LAK run on TaIrAl [P-62m, no. 189], neutral Al-on-Ta antisite, 27-atom cell, from the pure elements (remark: doubtful: it includes the strain energy of another functional's geometry) finished: ΔEf = -0.16 eV
SevenNet-0 (machine-learned potential) run on Sc6Ru5Ge [Immm, no. 71], neutral Sc-on-Ru antisite (site 2 of 3), 24-atom cell, from the pure elements finished: ΔEf = 1.33 eV
HSE run on Hf3MnN [Cmcm, no. 63], neutral vacant Hf site (site 1 of 2), 30-atom cell, from the pure elements (remark: doubtful: it includes the strain energy of another functional's geometry) finished: ΔEf = -3.10 eV
r2SCAN+rVV10 run on Sc2IrNi3 [R-3m, no. 166], neutral vacant Ir site, 24-atom cell, from the pure elements finished: ΔEf = 3.39 eV
r²SCAN run on MgZn2O3 [P-3m1, no. 164], neutral vacant Zn site, 24-atom cell, from the pure elements finished: ΔEf = 5.25 eV
r²SCAN run on LaPd6Cu6 [C2/m, no. 12], neutral vacant Pd site (site 3 of 3), 26-atom cell, from the pure elements finished: ΔEf = 1.69 eV
r²SCAN run on NiAu2In [P4/mmm, no. 123], neutral vacant Ni site, 32-atom cell, from the pure elements finished: ΔEf = -0.11 eV
GGA-PBEsol run on Ti2NbZn [P4/mmm, no. 123], neutral Zn-on-Ti antisite, 32-atom cell, from the pure elements finished: ΔEf = 0.24 eV
PET-MAD-S 1.6 (machine-learned potential) run on Hf2ZrNbN4 [I-4m2, no. 119], neutral native N interstitial, 32-atom cell, from the pure elements finished: ΔEf = 2.99 eV
SevenNet-0 (machine-learned potential) run on Mg3Cd5Te8 [Pm, no. 6], neutral vacant Mg site (site 2 of 3), 32-atom cell, from the pure elements finished: ΔEf = 2.34 eV
GGA-PBEsol run on CdHg3Zn2S6 [P3m1, no. 156], neutral S-on-Hg antisite (site 3 of 3), 36-atom cell, from the pure elements finished: ΔEf = 2.10 eV
vdW-DF3-opt2 run on CaAg2Zn9 [C2/m], neutral Zn vacancy (site 3 of 3), 36-atom cell, from the pure elements (remark: doubtful: it includes the strain energy of another functional's geometry) finished: ΔEf = 0.18 eV
AM05 run on BiGaO3 [P21/c], neutral Ga vacancy, 40-atom cell, from the pure elements (remark: doubtful: it includes the strain energy of another functional's geometry) finished: ΔEf = 6.92 eV
DFT-LDA run on GaAl3Sb4 [I-42m, no. 121], neutral vacant Sb site, 32-atom cell, from the pure elements (remark: doubtful: it includes the strain energy of another functional's geometry) finished: ΔEf = 3.22 eV
PET-OMat-S (machine-learned potential) run on Hf2TiS5Se, neutral Se-on-S antisite (site 2 of 5) in a sheet, 27-atom cell, from the pure elements finished: ΔEf = 0.35 eV
r²SCAN run on CsZnAs [P-6m2], neutral Zn vacancy, 36-atom cell, from the pure elements finished: ΔEf = 2.20 eV